DFT results

When a (100)-oriented SrAuBi2 surface (space group P4/nmm, No. 129) (9.5 Å film) is calculated with vdW-DF3-opt1, the electron work function is 3.8 eV. When LaScIn (space group P4/nmm, No. 129) is calculated with PET-OMAD-S (machine-learned potential), the cell volume per atom is 29 Å³ per atom. We ran DFT (r2SCAN) on a Fe-on-Au substitution in AuAl (space group Pnma, No. 62) (12.5% Fe) and found that its D(E) averaged from about 0.4 eV below to about 0.4 eV above EF is 0.270 states/eV per atom, its near-EF spin polarization is -15.16 % and its largest on-site spin moment is 2.178 μB. We ran DFT-PBEsol on a (111)-oriented MoZn3 surface (space group Pm-3m, No. 221) (11.0 Å film) and found that its electron work function is 4.6 eV. We ran DFT-PBEsol on a Zn-on-Mg substitution in MgYIn (space group P-62m, No. 189) (11.1% Zn) and found that its D(E) averaged from about 0.4 eV below to about 0.4 eV above EF is 0.339 states/eV per atom. We ran hybrid DFT (HSE06) on a neutral Ag vacancy in AgAu3Sn (space group C2/c, No. 15) (30-atom cell, from the pure elements) (remark: doubtful: it includes the strain energy of another functional's geometry) and found that its energy of formation is 0.2 eV. We ran PET-OMat-S (machine-learned potential) on HfNbNiGe2 (space group C2/m) and found that its E_form is -0.6 eV/atom. We ran DFT (r2SCAN) on a (010)-oriented Ni3AgSn2Bi surface (space group Cm, No. 8) (10.4 Å film) and found that its electron work function is 4.5 eV. When BaSrIn2P2 (space group Imma, No. 74) is calculated with DFT-PBEsol, the cell volume per atom is 30 Å³ per atom. When S substituting for Se in KAg3ZrSe4 (space group P-43m) (1 in 16) is calculated with r2SCAN+D3(BJ)-ATM, the substitution energy is -0.3 eV. We ran DFT (r2SCAN) on the (101) surface of ZrCo2Ni4 (space group I4/mmm) (11.0 Å film) and found that its total magnetic moment per atom is 0.7 μB per atom. When Ti3V3Pb2O (space group P1) is calculated with DFT-PBEsol, the calculated Eg is 0.0 eV. We ran r2SCAN+SOC on a neutral Hf vacancy (site 7 of 7) in Hf7TaC6N2 (space group Cm, No. 8) (48-atom cell, from the pure elements) (remark: doubtful: it includes the strain energy of another functional's geometry) and found that its energy of formation is 7.1 eV. We ran hybrid DFT (HSE06) on CaMg3C6 (space group Pm) and found that its Debye temperature from elastic constants is 540.0 K. We ran HISS on the (100) surface of V5Al3 (space group I4/mmm) (3.7 Å film) and found that its D(E) averaged from about 0.2 eV below to about 0.2 eV above EF is 0.599 states/eV per atom. When neptunium mononitride (space group Fm-3m, No. 225) is calculated with hybrid DFT (HSE06), the calculated Eg is 0.0 eV. Experiment gives it a band gap of 0 eV (NaCl type, metallic, no gap).